Computed values

crystal & space group & system & theory & mean outward displacement of first-shell atoms from the defect site [Å] & displacement d_max of the most displaced host atom [Å] \\
\hline
Zn7S3Te4 & Imm2 & neutral S monovacancy (site 2 of 2), 28 atoms/cell & HSE & -0.013 & 0.561 \\